Computed values

crystal  case  functional  result
gaseous Hf(NMe2)3(OAc)  name: (acetato)tris(dimethylamido)hafnium  ωB97X-D3(BJ)  shortest central atom–ligand distance d(Hf–N) 2.032 Å; longest centre–ligand distance r_max(Hf–N) 2.047 Å; shortest central atom–ligand distance d(Hf–O) 2.246 Å; longest centre–ligand distance r_max(Hf–O) 2.252 Å; θ_min(N–Hf–N) 104 deg; θ_max(N–Hf–N) 113 deg
gaseous Hf(NMe2)3(NSi2H6)⁺  doublet, rearranged, cation of: tris(dimethylamido)(disilylamido)hafnium  ωB97X-D3(BJ)  minimum internuclear distance r_min(Hf–N) 2.002 Å
gaseous Hf(NHMe)(NMe2)3  name: tris(dimethylamido)(methylamido)hafnium  ωB97X-D3(BJ)  shortest central atom–ligand distance d(Hf–N) 2.041 Å; longest centre–ligand distance r_max(Hf–N) 2.056 Å; θ_min(N–Hf–N) 108 deg; θ_max(N–Hf–N) 111 deg